According to DFT-PBEsol, the (100) surface of TiVGeSi3 (C2) (4.1 Å film) has a mean distance to the nearest neighbour of 2.492 Å, a distance between the film's outermost nuclei of 2.640 Å and a shortest distance between two atoms of 2.473 Å.
According to DFT-r2SCAN, the (110) surface plane of CuSi2N3 (Cmc21, #36) (4.7 Å thick layer) has a mean distance to the nearest neighbour of 1.714 Å, a distance between the film's outermost nuclei of 3.416 Å and a shortest distance between two atoms of 1.648 Å.
At the DFT-PBEsol level, the (010) surface plane of TiIrSi2 (Pmc21, #26) (9.3 Å thick layer) shows a mean distance to the nearest neighbour of 2.385 Å, a distance between the film's outermost nuclei of 8.744 Å and a shortest distance between two atoms of 2.297 Å.
At the DFT-PBEsol level, the (010) surface plane of CoNiB (Ima2, #46) (9.8 Å thick layer) shows a mean distance to the nearest neighbour of 2.014 Å, a distance between the film's outermost nuclei of 8.851 Å and a shortest distance between two atoms of 1.903 Å.